Calculated properties

At the DFT (r2SCAN) level, Y2PtAl in Amm2 shows a formation energy of -0.92 eV per atom.
According to r2SCAN0, ordered Ba₀.₅Sr₀.₅Se₀.₂₅S₀.₂₅Te₀.₅ in Pm, No. 6 (2 + 2 superlattice) has a calculated band gap of 3.29 eV.
At the DFT-PBEsol level, ruthenium dioxide in P4₂/mnm, No. 136 shows a density of states within about 0.4 eV of the Fermi level of 0.685 states/eV per atom.
According to MACE-MPA-0+D3(BJ) (machine-learned potential), ordered Rb₀.₅K₀.₅HSO₃ in P1̄, No. 2 (2 + 2 superlattice) has a formation energy of -1.66 eV per atom.
At the DD-RSH-CAM level, Zr₂HfGeO₈ in I4̄, No. 82 (1 + 1 superlattice) shows a calculated band gap of 7.01 eV.
At the MN12-L level, TlAgS in P4/nmm, No. 129 shows an onset of strong absorption (10 per μm) of 1.414 eV, a reflectance at 589 nm of 35.06 %, a refractive index at 589 nm of 3.602, an extinction coefficient at 589 nm of 1.004, a refractive index at 193 nm of 1.637 and an extinction coefficient at 193 nm of 1.919.
At the hybrid DFT (HSE06) level, Fe₂CoNi₂Ir₇ in Cmm2, No. 35 (2 + 2 superlattice) shows a density of states within about 0.4 eV of the Fermi level of 0.570 states/eV per atom, a spin polarisation near the Fermi level of 6.67 % and a largest spin moment on one atom of 3.472 μB.
At the DFT-PBEsol level, Fe₃Co₃Pt₂ in P2₁/m, No. 11 (2 + 2 superlattice) shows a density of 12.70 g/cm³, a mean distance to the nearest neighbour of 2.519 Å, a lattice constant a of 4.475 Å, a lattice constant b of 5.140 Å, a lattice constant c of 8.351 Å and a β of the conventional cell of 90.43 °.
At the WC level, ordered Si₀.₅Sn₀.₂₅Ge₀.₂₅ in P4̄m2, No. 115 (1 + 1 superlattice) shows a bulk modulus of 70 GPa.
According to BEEF-vdW, orthorhombic Ti₃Sn (remark: doubtful: it includes the strain energy of another functional's geometry) has a formation energy of -0.28 eV per atom.
At the rVV10 level, ordered Zn₀.₅Cd₀.₅CN₂ in R3̄m, No. 166 (2 + 2 superlattice) shows a formation energy of -0.03 eV per atom.
According to OFR2, RbTlF₂ in Amm2, No. 38 (1 + 1 superlattice) (remark: doubtful: it includes the strain energy of another functional's geometry) has a formation energy of -2.14 eV per atom.
According to PET-OMAD-S (machine-learned potential), V6PdPt in Pm-3 (1 + 1 superlattice) has a shear modulus (Hill average) of 94.31 GPa, a Young's modulus (Hill average) of 246.7 GPa, a highest zone-centre vibration of the computed cell of 287.7 cm⁻¹, a Poisson's ratio (Hill average) of 0.308, a longitudinal speed of sound in a polycrystal of 6.012 km/s and a transverse speed of sound in a polycrystal of 3.166 km/s.
According to DFT (r2SCAN), Ti2Fe2Ir2AlGa in P-4m2 (1 + 1 superlattice) (remark: doubtful) has an electron effective mass of 0.55 electron masses.
According to DFT (r2SCAN), SrRh₂B₂ in Fddd, No. 70 has a formation energy of -0.65 eV per atom.
According to DFT-PBEsol, cubic potassium tantalate (remark: doubtful) has a hole mass (harmonic mean over directions) of 1.452 m_e.